DFT results

Within DFT-HSE06, a Ga monovacancy complexed with Mn at the Ga position in wurtzite GaN (P6_3mc) (charge -3, spin 2, about Cs symmetry, nucleus: Ga with 4 N at 1.93 to 1.96 Å, 3.27 Å from the atom with the most spin, mean of 2 alike) (remark: may be spin-contaminated) is found to have a quadrupole coupling eQVzz/h of ⁶⁹Ga of -7.64 MHz, a field-gradient asymmetry η of 0.30, a net spin on the atom (in its Voronoi cell) of 0.006 electrons, a net s spin on the atom (in its PAW sphere) of 0.002 electrons, a net p spin on the atom (in its PAW sphere) of 0.003 electrons and a net d spin on the atom (in its PAW sphere) of 0.001 electrons.

A Ga monovacancy complexed with Ca at the Ga position in beta-Ga2O3 (charge -1, spin 1/2, on the Ga site with 4 O at a mean 1.84 Å and the Ga site with 6 O at a mean 2.00 Å, about C1 symmetry, nucleus: Ga with 6 O at 1.93 to 2.18 Å, 2.18 Å from the atom with the most spin) was studied in PBEsol on HSE06 geometries, where its quadrupole coupling eQVzz/h of ⁶⁹Ga equals 20.0 MHz and its net spin on the atom (in its Voronoi cell) equals 0.002 electrons.